Calculated properties

* Zr2Pt2InSb (I-42d), 600 K: r²SCAN third-order force as a percentage of the second-order force for classical thermal displacements 19, four-phonon share of heat-carrying phonon scattering in per cent 9, Wigner coherence term as a percentage of total κL 6
* Rb3TaS4 (Pnma): r2SCAN+rVV10 average frequency weighted by the Rb partial VDOS 73 1/cm, average frequency weighted by the Ta partial VDOS 150 1/cm, average frequency weighted by the S partial VDOS 218 1/cm
* MgAl2Te2Se2 (P1), 300 K: r2SCAN+rVV10 third-order force as a percentage of the second-order force for classical thermal displacements 18, four-phonon share of heat-carrying phonon scattering in per cent 8, Wigner coherence term as a percentage of total κL 1
* beta-Ga2O3 (C2/m), Ga 2p core level, reference: gallium, in space group 64: r²SCAN binding energy relative to the valence band maximum 1115.40 eV, shift in binding energy -1.00 eV, initial-state core-level shift -3.22 eV, screening contribution to the core-level shift 2.22 eV